DFT results

Formula & Symmetry & Theory & Mean Pd-site bond distance (CN = 13) [Å] \\
\hline
RuPdSi2 & P21 & GGA-PBEsol & 2.703 \\